First-principles data

substitutional W on the Ni site in amorphous Ni55W45, averaged over the different sites by RPBE on r2SCAN geometries (remark: not checked against measurements; a learned potential made the glass; only 1 site gave a value; sites were chosen for an easy hop of the host's atom) → energy barrier for hopping into an adjacent Ni vacancy 0.26 eV